Sr3Bi4Sb2O18 [P321]
functional: r2SCAN+rVV10
bulk modulus: 92 GPa

Y2Te2Se [R-3m]
functional: r2SCAN
bulk modulus: 20 GPa

Ca3Ir2 [R-3]
functional: r2SCAN
bulk modulus: 43 GPa

GdBeScO4 [Pnma]
functional: r2SCAN
bulk modulus: 173 GPa

LiGdMgN2 [P2/m]
functional: r2SCAN
bulk modulus: 126 GPa

Ba4Sr4Y4Al3SiO17N2F [Cm]
functional: r2SCAN
bulk modulus: 113 GPa

Ca4Pd3C12 [P-3m1]
functional: r2SCAN
bulk modulus: 114 GPa

La2Pd2Se [P-3m1]
functional: r2SCAN
bulk modulus: 61 GPa

Ba2PdGeSi2 [Pmm2]
functional: r2SCAN+rVV10
bulk modulus: 61 GPa

La4MgBi2 [I-42d]
functional: r2SCAN
bulk modulus: 42 GPa

CuAlP2Se6 [R3]
functional: r2SCAN
bulk modulus: 24 GPa

GdCuHg7Zn7Se8S8 [Cm]
functional: r2SCAN+rVV10
bulk modulus: 62 GPa

K2PaCl6 [P21/c]
functional: r2SCAN+rVV10
bulk modulus: 12 GPa

ScGeTe3 [P21/m]
functional: r2SCAN+rVV10
bulk modulus: 30 GPa

Na7Ba4CaMg4SiO4(PO4)7 [P1]
functional: r2SCAN
bulk modulus: 90 GPa

CsBa4Ag4 [Pmmn]
functional: r2SCAN+rVV10
bulk modulus: 11 GPa

Hf2BeGe3Se [P4/nmm]
functional: r2SCAN
bulk modulus: 121 GPa

Be4AlC2N [P3m1]
functional: r2SCAN
bulk modulus: 203 GPa

Ge2Se3 [R-3m]
functional: r2SCAN+rVV10
bulk modulus: 40 GPa

Cd2Zr3O8 [C2/m]
functional: r2SCAN
bulk modulus: 124 GPa

KYCdSeS2 [R3m]
functional: r2SCAN+rVV10
bulk modulus: 48 GPa

Ti4PtAuC3 [P21/m]
functional: r2SCAN
bulk modulus: 204 GPa

Zr2Se [Pnnm]
functional: r2SCAN
bulk modulus: 125 GPa

Sr3Cd2P2Se2 [R-3m]
functional: r2SCAN
bulk modulus: 52 GPa

Pt8Sb [P-3m1]
functional: r2SCAN
bulk modulus: 240 GPa

TiTa2Au [P4/nmm]
functional: r2SCAN
bulk modulus: 178 GPa

HgZnGa3As3Se2 [Cm]
functional: r2SCAN+rVV10
bulk modulus: 68 GPa

Zr2SiAsSeS [P-4m2]
functional: LDA
bulk modulus: 129 GPa

ReFeP [Pnma]
functional: r2SCAN
bulk modulus: 313 GPa

BaLu2O4 [Cmcm]
functional: r2SCAN
bulk modulus: 133 GPa

SrTa2O6 [I4/mmm]
functional: r2SCAN
bulk modulus: 217 GPa

MnHf3Se7 [P-3]
functional: r2SCAN+U
bulk modulus: 37 GPa